Calculated properties

With optB88-vdW, we obtain for AuCu₄Mg₂Zn₂ (Imm2) (remark: doubtful: it includes the strain energy of another functional's geometry) a formation energy of -0.15 eV/atom. With MACE-MPA-0 (machine-learned potential), we obtain for Li substituting for Mg (site 1 of 3) in Mg3ZnO4 (Cm) (1 in 12) a substitution energy of 2.26 eV.